{"formula": "Ba4ScWReO12", "sg": "R3m", "xc": "HSE06", "calculated electronic band gap [eV]": 3.3}
{"formula": "TlMoHBr6", "sg": "C2", "xc": "r²SCAN+U+rVV10", "H–Br nearest-neighbor distance [angstrom]": 1.70, "Mo–Br nearest-neighbor distance [angstrom]": 2.59, "Tl–Br nearest-neighbor distance [angstrom]": 2.87}
{"formula": "KTiVF6", "sg": "C2/c", "xc": "r²SCAN+U", "net spin moment [μB per atom]": 0.0}
{"formula": "BaRhSi2", "sg": "Cmcm", "xc": "r²SCAN", "Ba 5d projected DOS at the Fermi level (states/eV per Ba atom)": 0.31, "Rh 4d projected DOS at the Fermi level (states/eV per Rh atom)": 0.36, "Si 3p projected DOS at the Fermi level (states/eV per Si atom)": 0.30}
{"formula": "Rb2MnSnBr6", "sg": "Fm-3m", "xc": "HSE06", "calculated electronic band gap [eV]": 2.7}
{"formula": "C15H13N3O2", "sg": "Pc", "xc": "r²SCAN+rVV10", "average C Bader charge [e]": 0.07, "average H Bader charge [e]": 0.11, "average O Bader charge [e]": -0.54, "average N Bader charge [e]": -0.46}
{"formula": "Sr3Zn2Ga4", "sg": "C2/m", "xc": "r²SCAN", "reflectance (λ = 450 nm) [%]": 28, "reflectance (λ = 550 nm) [%]": 52, "reflectance (λ = 633 nm) [%]": 61, "reflectance (λ = 650 nm) [%]": 62}
{"formula": "Bi3Te2Se", "sg": "P-3m1", "xc": "r²SCAN+rVV10", "Fermi-level density of states g(E_F) in the presence of SOC [per eV per atom]": 0.08}
{"formula": "Cu8AuSe6", "sg": "R-3", "xc": "r²SCAN", "imaginary part of the interband dielectric function at 0.5 eV": 32, "imaginary part of the interband dielectric function at 0.75 eV": 13, "imaginary part of the interband dielectric function at 1 eV": 7.0, "imaginary part of the interband dielectric function at 1.25 eV": 7.5, "imaginary part of the interband dielectric function at 1.5 eV": 6.1, "imaginary part of the interband dielectric function at 2 eV": 8.1}
{"formula": "Ti2TaAl", "sg": "Cmcm", "xc": "r²SCAN", "Ti 3d projected DOS at the Fermi level (states/eV per Ti atom)": 0.73, "Ta 5d projected DOS at the Fermi level (states/eV per Ta atom)": 0.64, "Al 3p projected DOS at the Fermi level (states/eV per Al atom)": 0.26}
{"formula": "Ca2MgAu4Zn3", "sg": "P-4m2", "xc": "r²SCAN", "mean atoms-in-molecules (AIM) basin volume for Ca [Å^3]": 14.7, "mean atoms-in-molecules (AIM) basin volume for Mg [Å^3]": 6.8, "mean atoms-in-molecules (AIM) basin volume for Au [Å^3]": 29.9, "mean atoms-in-molecules (AIM) basin volume for Zn [Å^3]": 16.5}
{"formula": "Hf2V3Si4", "sg": "P2_1/c", "xc": "r²SCAN", "CIELAB lightness L*": 75, "a* coordinate in CIELAB color space": 1, "yellowness (b*)": 3, "CIELAB chroma": 4}
{"formula": "VNi4P16", "sg": "C2/c", "xc": "r²SCAN", "remark": "metallic, and in good metals electrons carry most of the heat", "ratio of bulk to shear moduli (K/G)": 1.38, "longitudinal acoustic velocity [km/s]": 7.68, "transverse acoustic velocity [km/s]": 4.67, "average sound velocity [km/s]": 5.15, "Debye temperature T_D [K]": 633, "minimum lattice contribution to the thermal conductivity [W m-1 K-1]": 1.6}
{"formula": "Ni3Zn2", "sg": "Fdd2", "xc": "r²SCAN", "net spin moment [μB per atom]": 0.0}
{"formula": "AuSnTe4", "sg": "P2/m", "xc": "r²SCAN+rVV10", "CIELAB lightness L*": 69, "a* coordinate in CIELAB color space": 3, "yellowness (b*)": 3, "CIELAB chroma": 4}
{"formula": "Sr2InO3F", "sg": "P4/nmm", "xc": "r²SCAN", "In–O nearest-neighbor distance [angstrom]": 2.08, "Sr–O nearest-neighbor distance [angstrom]": 2.35, "Sr–F nearest-neighbor distance [angstrom]": 2.44}
{"formula": "Cs2AgLuCl6", "sg": "Fm-3m", "xc": "r²SCAN+rVV10", "Lu 4f-band center vs. VBM (occupied states) [eV]": -3.49, "chlorine 3p occupation number per atom": 5.6, "Cl 3p-band center vs. VBM (occupied states) [eV]": -2.27}
{"formula": "Ba2SnTe3", "sg": "P-3m1", "xc": "r²SCAN+rVV10", "energy separation between the two highest valence bands [eV]": 0.32}
{"formula": "Mg2FeTeO6", "sg": "P1", "xc": "HSE06", "magnitude of the largest Fe magnetic moment within atomic spheres [Bohr magnetons]": 3.41}
{"formula": "Cs5AuBr4", "sg": "I4/mmm", "xc": "r²SCAN+rVV10 shifted to the HSE06 gap", "static refractive index n(0)": 1.74, "electronic dielectric constant": 3.03, "refractive index at a wavelength of 589 nm": 1.80, "birefringence in the long-wavelength limit": 0.012, "double refraction for 589 nm light": 0.025, "V_d": 15}
{"formula": "Ba2YF7", "sg": "Pnma", "xc": "HSE06", "calculated minimum direct band gap [eV]": 8.27, "calculated electronic band gap E_g with SOC included [eV]": 8.26}
{"formula": "Pd6BiSb", "sg": "P4/mmm", "xc": "r²SCAN", "CIELAB lightness L*": 84, "a* coordinate in CIELAB color space": 1, "yellowness (b*)": 2, "CIELAB chroma": 3}
{"formula": "Y5Au2Te2", "sg": "Cmce", "xc": "r²SCAN+rVV10", "cell volume per atom [Å^3/atom]": 27}
{"formula": "In2Sn", "sg": "I4/mmm", "xc": "r²SCAN", "compression modulus [GPa]": 43}